Calculations on the aqueous etching reaction in which HF acts with HCl to split the Si–N bond of Si(NHSiH3)2(OH)-NHSiH3 (a model cluster for Si3N4) (3 more waters included explicitly, 1 mol dm⁻³ etchant with its components already associated, proceeds associatively) with ωB97M-V/SMD//B3LYP-D4 (remark: this method missed its lab check) yield an electronic energy of the second intermediate relative to the separated reactants (adduct) of -103.6 kJ/mol and an electronic energy of the third intermediate relative to the separated reactants (adduct) of -123.5 kJ/mol.